DFT results

a Si dangling bond (backed by three N) near the interface of Si3N4 on GaN(1-100), 5.0 Å into the amorphous Si3N4 from interface 2 | HSE06 hybrid DFT (remark: one site in one model; one charge is only metastable; this method missed its lab check) | E(+1/-1) − EV, with EV of amorphous Si3N4: 2.58 eV | trap level (+1/-1) below EC of a-Si3N4: 1.86 eV | thermodynamic charge transition level ε(0/-1) referenced to the GaN valence band maximum: 3.41 eV | depth of the (0/-1) level below the GaN conduction band minimum: -0.20 eV | E(0/-1) − EV, with EV of amorphous Si3N4: 2.49 eV | trap level (0/-1) below EC of a-Si3N4: 1.96 eV
interstitial hydrogen near the interface between amorphous Al2O3 and the underlying amorphous Si3N4, 4.0 Å into the amorphous Si3N4 from interface 2, bonded to 1 N at charge +1, bonded to 1 N at charge -1 | TASK (remark: one site in one model; the H stays a proton, with its electrons on the stack's own atoms; the same calculation in HSE06 missed its lab check) | E(+1/-1) − EV, with EV of amorphous Si3N4: 2.29 eV
N vacancy near the interface of SiO2 on Si3N4 (model 2), 0.0 Å into the amorphous Si3N4 from interface 1 | r2SCAN meta-GGA (remark: one site in one model; one charge is only metastable; the glass itself may hold the carrier; the defect moves or rebonds away from this site; includes a wider rearrangement of the stack; its rebonding leaves an atom further out short of a bond; an unsure charge correction; the same calculation in HSE06 missed its lab check) | E(+3/+1) − EV, with EV of amorphous Si3N4: -0.13 eV